Simulation summary

SevenNet-0 (machine-learned potential) gives the molybdenum manganese nitride Mo3MnN4 [P2/m] an isotropic shear modulus μ (Hill approximation) of 112.1 GPa and a Young's modulus (Voigt–Reuss–Hill average) of 298.1 GPa.

DFT-PBEsol predicts that ordered Sn0.5Ge0.5O2 [Pmn21] has a longest Sn bond length in the first coordination shell of 2.079 Å.